## RbLuOS (space group R3m)
GGA-PBE results
elastic constant C33: 110.0 GPa
elastic constant C44: 24.62 GPa

## In₃TeSeS (space group Cm, monoclinic)
PBE+D3(BJ) results
cell volume per atom: 31 A^3/atom

## Y₂InCu (space group P4/mmm, tetragonal)
r2SCAN meta-GGA results
polycrystalline shear wave velocity: 2.386 km/s
Debye characteristic temperature from elastic data: 274.0 K

## TaNb₅N₆ (space group P6̄, hexagonal)
MACE-MPA-0 (machine-learned potential) results
cell volume per atom: 11 A^3/atom

## GaAlN₂ (space group P3m1, trigonal)
DFT-LDA results
computed maximum bandgap in the neighbourhood of the Fermi energy: 2.620 eV
computed HOMO-LUMO energy gap ΔEHL: 2.620 eV

## chalcopyrite AgGaS₂(110) surface, 4.1 Å thick film
PBE0@PBE results
electron affinity: 3.2 eV

## theta-Al₂Cu (space group I4/mcm, tetragonal)
DFT-LDA results
D(E) averaged from about 0.4 eV below to about 0.4 eV above EF: 0.340 states/eV per atom

## SiGe₃ (space group P4̄m2, tetragonal)
DFT-LDA results
cell volume per atom: 21 A^3/atom

## AlN, (112̄0)-oriented film, approx. thickness 8 Å, Ga instead of the outermost Al
vdW-DF-cx results
computed smallest valence-to-conduction band gap at the same k-point: 2.358 eV

## Sb₂SeTe₂ (space group R3m, rhombohedral), freestanding sheet, 3 ML
PBE+D3(BJ) results
average distance from each atom to its closest neighbor: 2.953 Å
z_max − z_min of the atomic positions: 26.77 Å
mean layer spacing: 9.765 Å

## face-centered cubic Ti(110) surface, 12.9 Å thick film
r2SCAN meta-GGA results
γ_surf: 2.0 J m⁻²
experiment: Ti (phase not stated): mean surface energy = 1.7 J/m² (high temperature, printed temperature unit doubtful)

## α-Ge₃N₄, neutral interstitial H, N-rich limit, 28-atom supercell
GGA-PBEsol results
formation energy: 1.4 eV